We ran r²SCAN on Y4AlAs5 in I4/m and found that its calculated bandgap energy is 0.0 eV.